| compound | symmetry | system | functional | remark | result | lab value |
|---|---|---|---|---|---|---|
| ordered ZnSe$_{0.5}$S$_{0.5}$ | P$\bar{4}$m2, No. 115 | - | HSE06 | - | calculated energy gap 2.76 eV | - |
| Sr$_{2}$Mn$_{2}$BiSbH$_{2}$ | P4mm, No. 99 | - | HSE06 | with a line 89% as strong at 732 cm⁻¹ | strongest IR-active phonon frequency from the HSE06 hybrid functional 786 cm-1 | - |
| AgAu$_{3}$I$_{4}$ | C2, No. 5 | - | HSEsol | - | net magnetization 0.00 μ_B/atom | - |
| TaTe | P$\bar{6}$m2, No. 187 | - | r2SCAN | - | atomic volume 21.4 A^3/atom | - |
| NdBi2 | Cmce | - | r2SCAN+rVV10 | 4f moments left out | net magnetization 0.00 μ_B/atom | - |
| Th$_{6}$AsS$_{4}$ | C2/m, No. 12 | - | r2SCAN | - | atomic volume 25.8 A^3/atom | - |
| Sm$_{5}$YN$_{4}$ | R$\bar{3}$m, No. 166 | - | r2SCAN | - | mass per unit volume 7.44 g/cm3; energy relative to the most stable decomposition products 54 meV/atom; electronic density of states at the Fermi level N(E$_{F}$) 0.21 per eV per atom | - |
| ThTc3C | Pm-3m | (211) surface | r2SCAN+rVV10 | - | electron work function 3.78 eV | - |
| Mg2GaSbN4 | I-42m | (102) surface | r2SCAN | - | specific surface energy 1.88 J/m² | - |
| Mg2Ti3AlB12 | P6/mmm | - | r2SCAN | - | net magnetization 0.00 μ_B/atom | - |
| CrNbO4 | P2/c | (11-1) surface | r2SCAN+U | - | valence band maximum below the vacuum level 6.38 eV | - |
| gamma-Y$_{2}$Si$_{2}$O$_{7}$ | - | - | r2SCAN | - | fully quasi-harmonic mean linear thermal expansivity at T = 300 K computed with r2SCAN 1.6 ×10⁻⁶ K⁻¹; degree of cancellation of the positive thermal expansivity contribution by negative-γ phonon modes at T = 300 K (r2SCAN meta-GGA) 52 % | linear thermal expansion coefficient = 4 10⁻⁶/K (γ, approximate) |
| Ba$_{6}$Sr$_{3}$Pb$_{3}$Cu$_{6}$Sn$_{6}$Sb$_{2}$S$_{32}$ | R3, No. 146 | - | HSE06 | - | calculated energy gap 2.21 eV | - |
| CsBaYWO$_{6}$ | F$\bar{4}$3m, No. 216 | (311)-oriented surface | r2SCAN | may be polar | specific surface energy 1.13 J/m² | - |
| NaTaSi$_{2}$N$_{4}$ | P6$_{3}$/mmc, No. 194 | - | r2SCAN | - | bulk modulus B$_{0}$ 163 GPa | - |
| AgCuO$_{2}$ | C2/m, No. 12 | - | r2SCAN+U | - | net magnetization 0.00 μ_B/atom | - |